With r2SCAN+SOC, we obtain for holes in the valence band of ordered Mg0.5Zn0.5Te (P3m1) an absolute Seebeck coefficient S(T = 300 K) at doping level N = 1e+18 cm⁻³ of 439 μV/K, an absolute Seebeck coefficient S(T = 300 K) at doping level N = 1e+19 cm⁻³ of 254 μV/K, an absolute Seebeck coefficient S(T = 300 K) at doping level N = 1e+20 cm⁻³ of 126 μV/K and an absolute Seebeck coefficient S(T = 300 K) at doping level N = 1e+21 cm⁻³ of 34 μV/K.
With r2SCAN+SOC, we obtain for electron transport in 2H-aluminium phosphide an absolute Seebeck coefficient S(T = 300 K) at doping level N = 1e+18 cm⁻³ of -509 μV/K, an absolute Seebeck coefficient S(T = 300 K) at doping level N = 1e+19 cm⁻³ of -314 μV/K, an absolute Seebeck coefficient S(T = 300 K) at doping level N = 1e+20 cm⁻³ of -142 μV/K and an absolute Seebeck coefficient S(T = 300 K) at doping level N = 1e+21 cm⁻³ of -61 μV/K.
With r2SCAN+SOC, we obtain for holes in the valence band of sulvanite Cu3S4V (P-43m) (remark: The undoped crystal's own electrons and holes change the coefficient by 10 μV/K or more up to 10¹⁸ per cm³ at 900 K, and the second set's often at heavier doping and lower temperature too. Those values hang on the gap, and on giving electrons and holes the same relaxation time. r2SCAN usually makes a gap too narrow. HSE06 gives these bands a gap of 2.01 eV) an absolute Seebeck coefficient S(T = 300 K) at doping level N = 1e+18 cm⁻³ of 571 μV/K, an absolute Seebeck coefficient S(T = 300 K) at doping level N = 1e+19 cm⁻³ of 377 μV/K, an absolute Seebeck coefficient S(T = 300 K) at doping level N = 1e+20 cm⁻³ of 205 μV/K and an absolute Seebeck coefficient S(T = 300 K) at doping level N = 1e+21 cm⁻³ of 75 μV/K.
Calculations on electron transport in magnesium metaborate (MgB2O4) (C2/c) with r2SCAN+SOC yield an absolute Seebeck coefficient S(T = 300 K) at doping level N = 1e+18 cm⁻³ of -423 μV/K, an absolute Seebeck coefficient S(T = 300 K) at doping level N = 1e+19 cm⁻³ of -231 μV/K and an absolute Seebeck coefficient S(T = 300 K) at doping level N = 1e+20 cm⁻³ of -79 μV/K.